clean Cu(111), Cl atom (bonded to 3 Cu of the surface; one of 3 alike) of reacted BiCl3 (split into Bi (on Cu) and 3 × Cl (on Cu)), coverage 1.14 × 10¹⁴ cm⁻² by PBEsol ΔSCF on r2SCAN+rVV10 geometries (remark: not checked against measurements; other products may be lower) => ΔBE(Cl 2p3/2) vs. Cl bonded to Bi in BiCl3(g) (adsorbate-free surface work function Φ added) -2.10 eV